| Compound | Symmetry | Case | Theory | Remark | Result |
|---|---|---|---|---|---|
| orthorhombic Al9 Cr16 Si2 | Imm2, No. 44 | dopant pair: middle | HSE | - | DOS within ~0.4 eV of E_F 0.441 states/eV per atom |
| YPtAg2 | I4/mmm | - | BEEF-vdW | - | DOS within ~0.4 eV of E_F 0.304 states/eV per atom |
| FeAg3F7 | Cmmm | - | HSE | not the ground state | DOS within ~0.4 eV of E_F 0.126 states/eV per atom; spin polarisation of the electronic states near the Fermi level 99.66 %; max. atomic spin moment m_s 4.254 Bohr magnetons |
| triclinic B1 C2 Mo2 Sc2 | P1, No. 1 | - | GGA-PBEsol | - | DOS within ~0.4 eV of E_F 0.477 states/eV per atom; maximum zone-centre vibrational frequency of the computational cell 712.4 1/cm; energy of mixing ΔE_mix (reference states: Sc2Mo2C3 and Sc2Mo2B3, both in space group C2/m) 20.5 meV per atom |
| NbW | P4/nmm | - | GGA-PBEsol | - | DOS within ~0.4 eV of E_F 0.642 states/eV per atom |
| monoclinic Rh1 Si2 Y2 | C2/m, No. 12 | substitutional silver impurity at the rhodium site (AgRh), substitution level 1/6 | GGA-PBEsol | - | DOS within ~0.4 eV of E_F 0.635 states/eV per atom |
| In2AlSb3 | Pmmn | neutral In vacancy (site 2 of 2), 24-atom cell | HSE12s | - | DOS within ~0.4 eV of E_F 0.332 states/eV per atom |
| Zr8Ge2C3N3 | P-3m1 | - | MS-B86bl | - | DOS within ~0.4 eV of E_F 0.294 states/eV per atom |
| triclinic Ge1 Hf3 | P1, No. 1 | neutral hafnium monovacancy (VHf) (next to 4 Ge), 32-site supercell | r²SCAN-L | - | DOS within ~0.4 eV of E_F 0.893 states/eV per atom |
| trigonal B1 Pt2 Sr1 | P3_212, No. 153 | substitutional phosphorus impurity at the boron site (PB), substitution level 1/9 | GGA-PBEsol | - | DOS within ~0.4 eV of E_F 0.333 states/eV per atom |
| tetragonal Cu1 Pt2 Y1 | P4/mmm, No. 123 | neutral hydrogen at an interstitial site (H_i), 32-site supercell | HSE | - | DOS within ~0.4 eV of E_F 0.152 states/eV per atom |
| monoclinic Re1 Se7 Te1 W3 | Pm, No. 6 | substitutional phosphorus impurity at the selenium site (PSe) (site 1 of 7), with 7.14% phosphorus | HSE06+D3(BJ) | - | DOS within ~0.4 eV of E_F 0.125 states/eV per atom |
| tetragonal Ru9 Ta2 W1 | P4/mmm, No. 123 | - | v2-sregTM | - | DOS within ~0.4 eV of E_F 1.048 states/eV per atom |
| rhombohedral Al6 Hf1 Sc3 Zn2 | R3m, No. 160 | - | r²SCAN | - | DOS within ~0.4 eV of E_F 0.587 states/eV per atom; energy of mixing ΔE_mix (reference states: Sc2ZnAl3 and Hf2ZnAl3, both in space group R-3m) 12.58 meV per atom |
| MoW2O8 | Amm2 | - | AM05+U | - | DOS within ~0.4 eV of E_F 0.289 states/eV per atom |
| trigonal C1 Nb2 Se2 | P-3m1, No. 164 | - | r²SCAN+D3(BJ) | - | DOS within ~0.4 eV of E_F 0.226 states/eV per atom |
| monoclinic Al1 Mo5 Nb6 | C2/m, No. 12 | - | GGA-PBEsol | - | DOS within ~0.4 eV of E_F 0.649 states/eV per atom |
| cubic Np3 Se4 | I-43d, No. 220 | neutral neptunium monovacancy (VNp), 28-site supercell | DFT-LDA | - | DOS within ~0.4 eV of E_F 2.537 states/eV per atom; spin polarisation of the electronic states near the Fermi level 96.96 %; net magnetic moment of the simulation cell (spin only) 45 Bohr magnetons; max. atomic spin moment m_s 3.675 Bohr magnetons |
| ScPd14Zn | P4/mmm | neutral Pd vacancy (site 5 of 5), 32-atom cell | optB88-vdW | - | DOS within ~0.4 eV of E_F 1.075 states/eV per atom |
| cubic Al1 Ti7 | Fm-3m, No. 225 | - | SCAN | - | DOS within ~0.4 eV of E_F 1.398 states/eV per atom |
| tetragonal Ir3 Mg1 Nb2 | P4/mmm, No. 123 | neutral antisite niobium on the magnesium sublattice (NbMg), 24-site supercell | DFT-LDA | - | DOS within ~0.4 eV of E_F 0.706 states/eV per atom |
| CsCl-type PdIn | - | substitutional calcium impurity at the indium site (CaIn), substitution level 1/16 | WC | - | DOS within ~0.4 eV of E_F 0.367 states/eV per atom |
| tetragonal Bi1 Mg3 Pt12 | P4/mmm, No. 123 | neutral magnesium monovacancy (VMg) (site 2 of 2), 32-site supercell | mBEEF | - | DOS within ~0.4 eV of E_F 0.678 states/eV per atom |
| monoclinic Hf1 O4 V1 | P2/c, No. 13 | neutral antisite hafnium on the vanadium sublattice (Hf_V), 24-site supercell | GGA-PBEsol | - | DOS within ~0.4 eV of E_F 0.256 states/eV per atom; spin polarisation of the electronic states near the Fermi level 97.30 %; net magnetic moment of the simulation cell (spin only) 3 Bohr magnetons; max. atomic spin moment m_s 0.793 Bohr magnetons |